compound & symmetry & system & theory & remark & result \\
\hline
Mg3HgS4 & Pmm2 & - & PBEsol & - & formation energy from the elements -1.10 eV atom⁻¹ \\
CdHg7S5Se3 & P3m1 & - & Stillinger-Weber (force field) & - & GH 23.59 GPa; Hill-averaged Young's modulus 62.66 GPa; stiffness matrix element C11 94.31 GPa; stiffness matrix element C12 46.14 GPa; stiffness matrix element C13 41.88 GPa; stiffness matrix element C33 98.68 GPa \\
CSe2 & P42/mnm & - & HISS & doubtful & mh* (harmonic average over directions) 0.925 mₑ \\
PbBPO5 & P3121 & +1.2% biaxial strain parallel to (10-10) & B3PW91 & - & computed lowest direct bandgap 6.382 eV; median energy of optical excitations 12.02 eV \\
CaTl2Se2O8 & R-3m & - & HSE06 & - & computed lowest direct bandgap 5.634 eV \\
Hf4TiMo & Amm2 & - & r²SCAN+rVV10 & - & density of states N(E) averaged over approximately EF ± 0.2 eV 1.048 states/eV per atom \\
AgZnTe2 & Cm & - & r2SCAN & - & density of states N(E) averaged over approximately EF ± 0.4 eV 0.470 states/eV per atom \\
Au6CdBi & Pmm2 & - & r2SCAN & - & density of states N(E) averaged over approximately EF ± 0.2 eV 0.237 states/eV per atom \\